DFT results

DFT-r2SCAN run on Si3GeO8 (Pmmm, orthorhombic) finished: formation energy = -2.6 eV atom⁻¹
DFT-HSE06 run on SrZrO3 (Pnma), +4.5% shear strain between [010] and [100] finished: calculated bandgap energy = 5.2 eV
PET-OMat-S (machine-learned potential) run on Pb3GeSe4 (P4/mmm, tetragonal) finished: formation energy = -0.4 eV atom⁻¹
rev-vdW-DF2 run on CdO (cadmium(II) oxide) (P3_221, trigonal), cell parameters taken from HgO finished: average nearest-neighbour interatomic distance = 2.317 Å, average distance from the Cd site to its 2 nearest neighbors = 2.317 Å
TASK run on Sn2Si3 (Imm2), on the lattice of Ge2Si3 finished: electronic DOS in a window of about ±0.2 eV centered on the Fermi energy = 0.064 states/eV per atom
r2SCAN+SOC run on Al4InNPAs3 (Cm, monoclinic) finished: volume per atom = 20 Å^3/atom
rev-vdW-DF2 run on Rb2AuCuSe2 (C2/m, monoclinic) finished: elastic Debye temperature θD = 111.2 K
DFT-HSE06 run on NbVInC (P-3m1, trigonal) (remark: doubtful: it includes the strain energy of another functional's geometry) finished: formation energy = -0.5 eV atom⁻¹
AM05 run on ZrIrCu (Cmcm, orthorhombic), under 20 GPa finished: volume per atom = 15 Å^3/atom
DFT-HSE06 run on HfMoTiN3 (P-3m1, trigonal) finished: volume per atom = 10 Å^3/atom
mBEEF run on BaSrPdZn (R3m, rhombohedral), cell parameters taken from BaSrPdAl finished: electronic DOS in a window of about ±0.2 eV centered on the Fermi energy = 0.668 states/eV per atom
EAM (force field) run on Pd3Cu (Pmm2) finished: Hill-averaged shear modulus GH = 47.06 GPa, modulus of elasticity (Hill average) = 129.6 GPa, Poisson's ratio from the Hill-averaged bulk and shear moduli = 0.377, isotropic aggregate VP = 4.623 km s⁻¹, transverse acoustic velocity vT in polycrystalline form = 2.053 km s⁻¹, elastic Debye temperature θD = 284.6 K
DFT-PBEsol run on wurtzite-derived Zn2PN3, under uniaxial strain of +2% in the [100] direction finished: volume per atom = 10 Å^3/atom
DFT-PBEsol run on LaMg6In2 (P4/mmm, tetragonal) finished: lowest zone-center optical phonon frequency (negative if imaginary) = 59.07 cm-1
PET-MAD-S 1.6 (machine-learned potential) run on Na2SnF6 (sodium hexafluorostannate) (P-31m, trigonal) (remark: without LO-TO splitting) finished: ω_max(Γ) = 570 cm-1
DFT-PBEsol run on Lu3HfPd4 (Cm, monoclinic) finished: electronic DOS in a window of about ±0.2 eV centered on the Fermi energy = 0.561 states/eV per atom
SCAN run on Fr4ZnAsP (R3m, rhombohedral) (remark: doubtful: it includes the strain energy of another functional's geometry) finished: formation energy = -0.5 eV atom⁻¹
DFT-PBEsol run on ScPt2Ga (P4/mmm, tetragonal) finished: volume per atom = 16 Å^3/atom
MACE-MPA-0 (machine-learned potential) run on Ta3WV4Ge4 (I4mm, tetragonal) finished: formation energy = -0.3 eV atom⁻¹
r2SCAN+D3(BJ)-ATM run on BaSrTa2N2O4 (I4mm, tetragonal) (remark: doubtful: the cell and its end members may not have kept one structure) finished: formation energy referenced to the P4mm phases of SrTaNO2 and BaTaNO2 = 5.767 meV/atom
DFT-HSE06 run on MgSnPBi (I2_12_12_1, orthorhombic) finished: calculated bandgap energy = 0.5 eV
DFT-r2SCAN run on MgTiZn (P4/nmm, tetragonal), cell parameters taken from MgHfZn finished: lowest zone-center optical phonon frequency (negative if imaginary) = 95.23 cm-1
DFT-HSE06 run on Ti3TaIn2 (P-3m1) finished: volume per atom = 18 Å^3/atom
HISS+SOC run on CdPb2Se3 (P-3m1, trigonal) finished: calculated smallest valence-to-conduction band gap at the same k-point = 0.764 eV, harmonic average of the effective mass of holes over crystal directions = 0.262 m₀